Formula, Case, Theory, Remark, Result
Ge(111) with a single hydrogen atom chemisorbed on each first-layer germanium atom, "etch step (*Ge)GeF3 + HF(g) + NH3(g) → *GeH + GeF4(g) + NH3(g) (HF breaking the last Ge-Ge back bond, with NH3 as the proton's relay; once the site has reacted with 2 HF), computational cell spanning 1.25 nm² in the surface plane", HSE06-D3(BJ)//r2SCAN+rVV10, "its k-points omit Γ, so the gap may be too wide; may include the relief of strain in an etched pit", "theoretical thin-slab band gap including surface states after the reaction step and removal of any gaseous product 1.90 eV; highest occupied energy level of the slab relative to vacuum after the reaction step and removal of any gaseous product -4.87 eV; lowest unoccupied eigenvalue of the reacted slab, referenced to the vacuum level, with no gas-phase products present -2.97 eV"
(0001)-oriented α-quartz (SiO2) with surface fluorine at an areal density of 9.7 atoms/nm², "etch step (*O)2SiF2 + HF(g) + H2O(g) → (*O)SiF3 + *OH + H2O(g) (HF breaking the Si-O back bond, with H2O as the proton's relay), computational cell spanning 1.44 nm² in the surface plane", HSE06-D3(BJ)//r2SCAN+rVV10, a state may be no true minimum; one edge is a state of the slab's back, "theoretical thin-slab band gap including surface states after the reaction step and removal of any gaseous product 7.72 eV; highest occupied energy level of the slab relative to vacuum after the reaction step and removal of any gaseous product -10.19 eV; lowest unoccupied eigenvalue of the reacted slab, referenced to the vacuum level, with no gas-phase products present -2.47 eV"
"NH2/NH-terminated β-Si3N4(0001) (6.0 and 6.0 nm⁻², respectively)", "reaction N-H* + N-Zr(C5H5)(NMe2)2* → (N)2Zr(C5H5)(NMe2)* + HNMe2 (later ligand exchange; following N-H* + ZrCp(NMe2)3 → N-Zr(C5H5)(NMe2)2* + HNMe2; the grafted Zr is bonded to one NH of the surface), calculated in a cell of 1.50 square nanometers", HSE06-D3(BJ)//r2SCAN+rVV10, -, theoretical HOMO–LUMO gap of the thin slab before reaction (including surface states) 4.11 eV; vacuum-referenced highest occupied level of the unreacted slab -4.94 eV; position of the initial slab's lowest empty electronic state relative to E_vac -0.82 eV
bare β-Ga2O3(010), "etch step *GaF + HF(g) → *GaF-F + H (on 1 O), where F is shared with Ga (HF splitting its H-F bond; once the site has reacted with 1 HF), 1.37 nm² cell", HSE06-D3(BJ)//r2SCAN+rVV10, "the surface is metastable, as it has a lower form", "theoretical HOMO–LUMO gap of the thin slab before the step, including surface states 3.04 eV; vacuum-aligned HOMO level of the starting slab -7.33 eV; lowest unoccupied orbital energy of the initial slab on the absolute vacuum scale -4.30 eV"
amorphous Ta2O5 with a surface OH density of 4.7 nm⁻², "reaction O-TiCl3* + H2O → O-TiCl2(OH)* + HCl (co-reactant's ligand exchange; following O-H* + TiCl4 → O-TiCl3* + HCl; the grafted Ti is bonded to two O and one OH of the surface), calculated in a cell of 1.27 square nanometers", HSE06-D3(BJ)//r2SCAN+rVV10, one patch of a glass that a learned potential made, theoretical HOMO–LUMO gap of the thin slab before reaction (including surface states) 4.32 eV; vacuum-referenced highest occupied level of the unreacted slab -8.50 eV; position of the initial slab's lowest empty electronic state relative to E_vac -4.18 eV; theoretical thin-slab band gap including surface states after the reaction and removal of any gaseous product 4.49 eV; highest occupied level of the slab relative to the vacuum level after the reaction and removal of any gaseous product -8.50 eV; vacuum-aligned lowest empty level of the slab after reaction and purge of any gaseous product -4.01 eV
"Si(100)-(2×1), with one H on each dimer atom", "etch step I2(g) → I (held as an anion, near the surface but with no covalent bond to it) + I (on a further Si), with the surface's Si-Si parted, and Si-H formed (the first reaction of I2 near the Si-Si back bond of (*Si)SiI3; once the site has reacted with 2 HI), 1.18 nm² cell", r2SCAN+rVV10, "its k-points omit Γ, so the gap may be too wide; the saddle covers only part of the step", theoretical energy gap E_g of the thin slab with its surface states at the transition state 1.33 eV
pristine (110) facet of InP, "reaction SbH3(g) → SbH2* + H* (dissociative adsorption; SbH2 goes to the In atom and H to the P atom) at two bonded surface atoms (bare In and bare P), calculated in a cell of 1.47 square nanometers", HSE06-D3(BJ)//r2SCAN+rVV10, "its k-points omit Γ, so the gap may be too wide", theoretical HOMO–LUMO gap of the thin slab before reaction (including surface states) 2.37 eV; vacuum-referenced highest occupied level of the unreacted slab -5.83 eV; position of the initial slab's lowest empty electronic state relative to E_vac -3.46 eV; theoretical band gap E_g of the thin slab with surface states at the transition-state geometry 2.35 eV; theoretical thin-slab band gap including surface states with the products adsorbed 2.41 eV
pristine Cu2O(111), "etch step Cl2(g) → 2 Cl (each on 1 Cu), with the surface's Cu-Cu formed, and Cu-Cu and Cu-Cu parted (Cl2 breaking its Cl-Cl bond), computational cell spanning 1.24 nm² in the surface plane", HSE06-D3(BJ)//r2SCAN+rVV10, "its electronic state is in doubt; the surface is metastable, as it has a lower form", "theoretical band gap of the thin slab with adsorbed products, including surface states 0.69 eV"
"AlN(10-10), with one OH on each top Al and one H on each top N", "etch step *Al + *NH2 + HCl(g) → *Al-Cl + NH3(g) (HCl turning NH2 into NH3; once the site has reacted with 1 HCl), 0.93 nm² cell", HSE06-D3(BJ)//r2SCAN+rVV10, "the path doesn't form the gaseous product; the surface is metastable, as it has a lower form", theoretical energy gap E_g of the thin slab with its surface states at the transition state 5.56 eV
"(001) surface of monoclinic HfO2, hydroxylated with 7.6 bridging OH per nm²", "reaction O-H* + (O)2Zr(C5H5)(NMe2)* → (O)3Zr(C5H5)* + HNMe2 (later ligand exchange; following O-H* + ZrCp(NMe2)3 → O-Zr(C5H5)(NMe2)2* + HNMe2 and then O-H* + O-Zr(C5H5)(NMe2)2* → (O)2Zr(C5H5)(NMe2)* + HNMe2; the grafted Zr is bonded to three O of the surface), calculated in a cell of 1.06 square nanometers", HSE06-D3(BJ)//r2SCAN+rVV10, -, theoretical HOMO–LUMO gap of the thin slab before reaction (including surface states) 4.69 eV; vacuum-referenced highest occupied level of the unreacted slab -6.26 eV; position of the initial slab's lowest empty electronic state relative to E_vac -1.57 eV; theoretical band gap E_g of the thin slab with surface states at the transition-state geometry 4.12 eV; theoretical thin-slab band gap including surface states after the reaction and removal of any gaseous product 4.41 eV; highest occupied level of the slab relative to the vacuum level after the reaction and removal of any gaseous product -6.54 eV
GaN(10-10) surface with one OH on every surface Ga atom and one H on every surface N atom, "etch step *Ga + *NH + HF(g) + HF(g) → *Ga-F + *NH-H + HF(g) (HF splitting its H-F bond over Ga and NH, with a second HF as the proton's relay), computational cell spanning 0.99 nm² in the surface plane", HSE06-D3(BJ)//r2SCAN+rVV10, -, "theoretical HOMO–LUMO gap of the thin slab before the step, including surface states 3.84 eV; vacuum-aligned HOMO level of the starting slab -7.14 eV; lowest unoccupied orbital energy of the initial slab on the absolute vacuum scale -3.30 eV; theoretical thin-slab band gap including surface states after the reaction step and removal of any gaseous product 3.85 eV; highest occupied energy level of the slab relative to vacuum after the reaction step and removal of any gaseous product -7.40 eV; lowest unoccupied eigenvalue of the reacted slab, referenced to the vacuum level, with no gas-phase products present -3.56 eV"
fluorinated ZnO(0001) (wurtzite) with a bridging-F coverage of 5.6 nm⁻², "etch step *ZnF2 + *O + HF(g) + HF(g) → *ZnF2-F + *O-H + HF(g), where F is shared with Zn and Zn (HF splitting its H-F bond over ZnF2 and O, with a second HF as the proton's relay), computational cell spanning 1.08 nm² in the surface plane", HSE06-D3(BJ)//r2SCAN+rVV10, the polar slab has an unscreened field, "theoretical HOMO–LUMO gap of the thin slab before the step, including surface states 2.91 eV; vacuum-aligned HOMO level of the starting slab -7.64 eV; lowest unoccupied orbital energy of the initial slab on the absolute vacuum scale -4.73 eV"
"H-terminated diamond(100)-(2×1), one H per dimer atom", "etch step (*C)CH3 → *CH + CH2(g) (CH2 leaving; once the site has reacted with 2 H2), computational cell spanning 1.01 nm² in the surface plane", HSE06-D3(BJ)//r2SCAN+rVV10, "its k-points omit Γ, so the gap may be too wide; may include the relief of strain in an etched pit", "theoretical thin-slab band gap including surface states after the reaction step and removal of any gaseous product 4.54 eV; highest occupied energy level of the slab relative to vacuum after the reaction step and removal of any gaseous product -5.03 eV; lowest unoccupied eigenvalue of the reacted slab, referenced to the vacuum level, with no gas-phase products present -0.49 eV"
"otherwise clean Si(001)-2×1, with its top layer of Ge", "reaction SbH* → Sb* + H* (decomposition of an adsorbed fragment; the group's H moves to a surface Ge atom that is bonded to its site) bridging neighbouring atoms of two dimers in one row (Ge and Ge), 2.36 nm² cell", HSE06-D3(BJ)//r2SCAN+rVV10, "a state with two lone dangling bonds may have a lower, spin-polarized form; its k-points omit Γ, so the gap may be too wide", theoretical thin-slab band gap including surface states with the products adsorbed 0.91 eV
"a-Si2N2O with coverages of 1.7 nm⁻² for NH2, 3.4 nm⁻² for OH and 3.4 nm⁻² for NH", "etch step (*N)(*O)2Si(OH) + H2O(g) + H2O(g) → (*O)2Si(OH)2 + *NH + H2O(g) (H2O breaking the Si-N back bond, with a second H2O as the proton's relay), reaction site: Si, initial bonds to O: 1.62, 1.63 and 1.63 Å, to N: 1.71 Å, bond broken: 1.71 Å, cell area: 1.18 nm²", r2SCAN+rVV10, "its edge-sharing tetrahedra may be unusually reactive; one patch of a glass that a learned potential made; one site of one small amorphous model; the surface is metastable, as it has a lower form", theoretical thin-slab band gap including surface states after the reaction step and removal of any gaseous product 4.41 eV
otherwise clean GaP(110), "reaction Ga(CH3)2* → GaCH3* + CH3* (decomposition of an adsorbed fragment; the group's CH3 moves to a surface Ga atom that is bonded to its site, and its Ga atom bonds to a surface Ga atom that is bonded to its site) at two bonded surface atoms (Ga-CH3 and P-Ga(CH3)2), 1.25 nm² cell", HSE06-D3(BJ)//r2SCAN+rVV10, "its k-points omit Γ, so the gap may be too wide", theoretical HOMO–LUMO gap of the thin slab before reaction (including surface states) 2.39 eV; vacuum-referenced highest occupied level of the unreacted slab -5.55 eV; position of the initial slab's lowest empty electronic state relative to E_vac -3.16 eV; theoretical band gap E_g of the thin slab with surface states at the transition-state geometry 2.36 eV; theoretical thin-slab band gap including surface states with the products adsorbed 2.36 eV
clean bixbyite-type In2O3(111), "etch step Cl2(g) → Cl (on 1 In and 1 O) + Cl (on 2 In), with the surface's In-O parted (Cl2 breaking its Cl-Cl bond), computational cell spanning 1.78 nm² in the surface plane", HSE06-D3(BJ)//r2SCAN+rVV10, -, "theoretical HOMO–LUMO gap of the thin slab before the step, including surface states 2.35 eV; vacuum-aligned HOMO level of the starting slab -7.22 eV; lowest unoccupied orbital energy of the initial slab on the absolute vacuum scale -4.87 eV; theoretical energy gap E_g of the thin slab with its surface states at the transition state 2.35 eV; theoretical band gap of the thin slab with adsorbed products, including surface states 2.36 eV"
pristine In0.5Ga0.5As(110), "etch step Cl2(g) → Cl (on 1 As) + Cl (on 1 Ga) (Cl2 breaking its Cl-Cl bond), computational cell spanning 1.46 nm² in the surface plane", HSE06-D3(BJ)//r2SCAN+rVV10, "its k-points omit Γ, so the gap may be too wide; the alloy is an ordered stand-in", "theoretical HOMO–LUMO gap of the thin slab before the step, including surface states 1.97 eV; vacuum-aligned HOMO level of the starting slab -5.54 eV; lowest unoccupied orbital energy of the initial slab on the absolute vacuum scale -3.56 eV; theoretical energy gap E_g of the thin slab with its surface states at the transition state 1.29 eV; theoretical band gap of the thin slab with adsorbed products, including surface states 1.96 eV"
clean bixbyite-type Y2O3(111), "etch step SOCl2(g) → Cl (on 3 Y) + SOCl (on 1 O and 1 Y) (SOCl2 breaking its S-Cl bond), computational cell spanning 1.94 nm² in the surface plane", HSE06-D3(BJ)//r2SCAN+rVV10, -, "theoretical HOMO–LUMO gap of the thin slab before the step, including surface states 4.36 eV; vacuum-aligned HOMO level of the starting slab -6.37 eV; lowest unoccupied orbital energy of the initial slab on the absolute vacuum scale -2.01 eV; theoretical band gap of the thin slab with adsorbed products, including surface states 4.38 eV"
"chlorinated α-Al2O3(0001) (terminal Cl density 5.1 nm⁻², bridging OH density 5.1 nm⁻²)", "reaction O-H* + WF6 → O-WF5* + HF (first ligand exchange), calculated in a cell of 1.37 square nanometers", HSE06-D3(BJ)//r2SCAN+rVV10, -, theoretical HOMO–LUMO gap of the thin slab before reaction (including surface states) 6.88 eV; vacuum-referenced highest occupied level of the unreacted slab -9.46 eV; position of the initial slab's lowest empty electronic state relative to E_vac -2.58 eV
bare GaAs(110), "etch step NF3(g) → F (on 1 Ga) + NF2 (on 1 As) (NF3 breaking its N-F bond), 1.35 nm² cell", HSE06-D3(BJ)//r2SCAN+rVV10, "its k-points omit Γ, so the gap may be too wide", "theoretical HOMO–LUMO gap of the thin slab before the step, including surface states 2.03 eV; vacuum-aligned HOMO level of the starting slab -5.70 eV; lowest unoccupied orbital energy of the initial slab on the absolute vacuum scale -3.67 eV; theoretical energy gap E_g of the thin slab with its surface states at the transition state 1.78 eV; theoretical band gap of the thin slab with adsorbed products, including surface states 2.01 eV"
bare amorphous InGaZnO4, "etch step Cl2(g) → Cl (on 1 O) + Cl (on 1 Zn) (Cl2 breaking its Cl-Cl bond), 1.16 nm² cell", HSE06-D3(BJ)//r2SCAN+rVV10, "one patch of a glass that a learned potential made; the molecule's bond ends only stretched, and its full parting wasn't followed", "theoretical band gap of the thin slab with adsorbed products, including surface states 3.05 eV"
clean rutile SnO2(110) surface, "etch step *OH + *OH → *O + H2O(g) (H2O forming from OH and a neighbouring OH; once the site has reacted with 2 HCl), computational cell spanning 1.29 nm² in the surface plane", HSE06-D3(BJ)//r2SCAN+rVV10, sensitive to the slab's thickness, "theoretical energy gap E_g of the thin slab with its surface states at the transition state 2.18 eV; theoretical thin-slab band gap including surface states after the reaction step and removal of any gaseous product 2.06 eV; highest occupied energy level of the slab relative to vacuum after the reaction step and removal of any gaseous product -8.75 eV; lowest unoccupied eigenvalue of the reacted slab, referenced to the vacuum level, with no gas-phase products present -6.68 eV"
H-covered 4H-SiC(11-20), "neutral O atom on C's site, 1.07 nm² cell", HSE06-D3(BJ)//r2SCAN+rVV10, "includes a rearrangement of the surface; its k-points omit Γ, so the gap may be too wide; the dopant has lost some of that site's bonds", "theoretical gap of the thin slab with its surface states (with O in the fifth atomic layer) 2.78 eV; highest occupied level of the slab (with O in the fifth atomic layer, relative to vacuum) -4.59 eV; lowest unoccupied level of the slab (with O in the fifth atomic layer, relative to vacuum) -1.81 eV"